Calculated properties

rhombohedral MgCdSe4 (magnesium cadmium selenide) (R-3)
functional: HSE06 hybrid DFT
calculated electronic band gap: 1.98 eV

cubic zirconium monosilicide (F-43m)
functional: HSE06 with spin-orbit coupling
calculated electronic band gap: 0.34 eV
observed: ZrSi (phase not stated): band gap 0 eV (metallic, no gap)

monoclinic FeTlAlH6 (iron thallium aluminum hydride) (C2/m)
functional: r2SCAN+rVV10
calculated electronic band gap: 0.90 eV

triclinic CaGe3Se4 (P1)
functional: B3LYP
calculated electronic band gap: 2.16 eV

orthorhombic BaAg2Te2 (barium silver telluride) (Pnma)
functional: HSE06 hybrid DFT
calculated electronic band gap: 1.47 eV

monoclinic Be2B3C2N7 (Cm)
functional: HSE06 hybrid DFT
calculated electronic band gap: 3.84 eV

TlCu3In6GeSe13 (R3)
functional: r2SCAN+rVV10
calculated electronic band gap: 0.71 eV

orthorhombic InAlOCl (Pmmn)
functional: r2SCAN meta-GGA
calculated electronic band gap: 0.00 eV